DFT results

Q: What does r2SCAN give for MgAlS4 (magnesium aluminum sulfide) in No. 2?
A: The crystallographic density D_x is 2.76 g/cm^3 and the cohesion energy is 3.80 eV atom⁻¹.

Task: estimate the r2SCAN result for LiMg2IO6 in No. 146.
Answer: formation enthalpy -1.78 eV atom⁻¹

Q: What does LDA give for Mg2Pd intermetallic in No. 62?
A: The magnetic moment is 0.00 μB per atom.

Task: estimate the r2SCAN result for 1H-CaAlSi.
Answer: median-to-maximum ratio of the plasma frequencies along the three principal axes 1 and CIELAB a* − b* -8

Q: What does DD-r2SCANH with spin-orbit coupling give for cadmium cyanamide in No. 166?
A: The offset of the lowest direct gap above the band gap computed with DD-r²SCANH is 0.00 eV.

Q: What does r2SCAN give for Cs2NaLuF6 in Fm-3m?
A: The crystallographic density D_x is 5.32 g/cm^3, the energy relative to the most stable decomposition products is -32 meV/atom and the cohesion energy is 4.79 eV atom⁻¹.

Q: What does r2SCAN+rVV10, for one domain at 0 K give for zinc-blende LiI in F-43m?
A: The unsigned longitudinal piezoelectric modulus d in the c direction is 0.0 pC/N.

Task: estimate the r2SCAN+rVV10 result for RbCaI3 in Pnma.
Answer: maximum eigenvalue of the hole effective-mass tensor 4.18 m_0, vertical energy spacing from the valence band edge to the next band below 0.08 eV, minimum energy separation to the next conduction band for states near the CBM 0.00 eV, minimum splitting between the top two valence bands near the VBM 0.00 eV, splitting between the spin-up and spin-down conduction band minima 0.00 eV and depth of the highest opposite-spin valence state below the valence band maximum 0.00 eV

Task: estimate the PBEsol result for perovskite praseodymium scandate.
Answer: PBEsol E_g of the non-f bands at the Hubbard-I valence 4.3 eV

Q: What does isotropic Eliashberg theory in PBEsol give for CaHg2 intermetallic in No. 191?
A: The T_c (isotropic Migdal–Eliashberg) is 0.4 K.

Task: estimate the Pollmann-Büttner model on r2SCAN+rVV10, with the ions' screening result for Na2SnSe3 in P21/c.
Answer: E_b (direct exciton, electronic + ionic screening) 0.0560 eV and direct exciton radius a_X (lattice polarisation included) 14.6 Å

Q: What does r2SCAN give for Sc16O21 (scandium oxide) in No. 2?
A: The formation enthalpy is -3.55 eV atom⁻¹.

Q: What does r2SCAN give for SrMg6Cd2 intermetallic in No. 123?
A: The electron–phonon coupling constant times mean square phonon energy in r2SCAN is 100 meV², the logarithmic moment ω_log of the Eliashberg spectral function at the r2SCAN level is 12.6 meV and the thermodynamic critical field H_c at 0 K is 0 mT.

Task: estimate the r2SCAN+rVV10 result for SrPdN (strontium palladium nitride) in No. 131.
Answer: formation enthalpy -0.62 eV atom⁻¹

Task: estimate the r2SCAN+rVV10 result for thallium selenite in No. 8.
Answer: total (electronic + ionic) dielectric constant 19.4

Task: estimate the r2SCAN, from the optical spectrum result for NaGa4 intermetallic in No. 139.
Answer: intraband plasma energy ħω_p 5.62 eV